* MgCl2 on MoS2: HSE06 with r2SCAN's spin-orbit shift calculated lower sheet's gap 2.07 eV, calculated upper sheet's gap 7.44 eV
* SnO/GaSe vdW heterojunction: HSE06 with r2SCAN's spin-orbit shift calculated lower sheet's gap 2.98 eV, calculated upper sheet's gap 3.96 eV
* PbO/GaS vdW heterojunction: HSE06 with r2SCAN's spin-orbit shift calculated lower sheet's gap 3.30 eV, calculated upper sheet's gap 3.56 eV
* WSi2N4 on PtSSe: HSE06 with r2SCAN's spin-orbit shift calculated lower sheet's gap 2.11 eV, calculated upper sheet's gap 2.73 eV
* MoSe2/SnS vdW heterojunction: HSE06 with r2SCAN's spin-orbit shift calculated lower sheet's gap 2.13 eV, calculated upper sheet's gap 1.79 eV
* In2Se3-tet/BiTeBr vdW heterojunction: HSE06 with r2SCAN's spin-orbit shift calculated lower sheet's gap 1.41 eV, calculated upper sheet's gap 1.50 eV
* MoSe2/PtSe2 vdW heterojunction: HSE06 with r2SCAN's spin-orbit shift calculated lower sheet's gap 1.74 eV, calculated upper sheet's gap 1.79 eV
* SnS/SnS2 vdW heterojunction: HSE06 with r2SCAN's spin-orbit shift (remark: unreliable, as it has next to no gap) calculated lower sheet's gap 2.46 eV, calculated upper sheet's gap 2.13 eV
* CF/In2Se3-oct vdW heterojunction: HSE06 with r2SCAN's spin-orbit shift calculated lower sheet's gap 1.50 eV, calculated upper sheet's gap 4.91 eV
* HfSe2 on Mo0.5W0.5Se2: HSE06 with r2SCAN's spin-orbit shift calculated lower sheet's gap 1.76 eV, calculated upper sheet's gap 1.13 eV
* Mg(OH)2/Mo0.5W0.5S2 vdW heterojunction: HSE06 with r2SCAN's spin-orbit shift calculated lower sheet's gap 2.05 eV, calculated upper sheet's gap 4.69 eV
* MoTe2/ZrS3 vdW heterojunction: HSE06 with r2SCAN's spin-orbit shift calculated lower sheet's gap 2.01 eV, calculated upper sheet's gap 1.37 eV
* SnO on SnSe2: HSE06 with r2SCAN's spin-orbit shift calculated lower sheet's gap 1.45 eV, calculated upper sheet's gap 3.96 eV
* SnO/PbFI vdW heterojunction: HSE06 with r2SCAN's spin-orbit shift calculated lower sheet's gap 2.77 eV, calculated upper sheet's gap 3.96 eV
* PtS2/WSe2 vdW heterojunction: HSE06 with r2SCAN's spin-orbit shift calculated lower sheet's gap 1.72 eV, calculated upper sheet's gap 2.62 eV
* ZrSSe on WSe2: HSE06 with r2SCAN's spin-orbit shift calculated lower sheet's gap 1.72 eV, calculated upper sheet's gap 1.38 eV